Compound  System  Functional  Remark  Result
RuCp2 adsorbed on bare tetragonal W2N(001), of the β-Mo2N type  non-dissociative adsorption, θ = 0.68 nm⁻²  vdW-DF2  the same calculation in r2SCAN+rVV10 missed its lab check; partly dissociated, with a bond stretched by over 18%; the surface is metastable, as it has a lower form  adsorption energy, negative when adsorption is favourable -2.37 eV
Sn–O bond cleavage in SnF3-OSn(OH)3 (a cluster model of SnO2) by OH⁻ in aqueous solution  1 M etchant, +3 explicit H2O, hydrolytic cleavage  r2SCAN-D4/SMD//B3LYP-D4  this method missed its lab check; the metal has fewer neighbors than in many solids, so may react far more easily than its film; the metal may hold too few waters; ωB97M-V's barriers on metals are below measured ones; forms with a further bridge, which can be much lower, were left out  Gibbs free energy barrier at 25 °C (largest rise from the reactants or any preceding minimum) 73.2 kJ/mol; log10 k (Eyring, per bond, k in s⁻¹, 25 °C, 1 M etchant) 0.0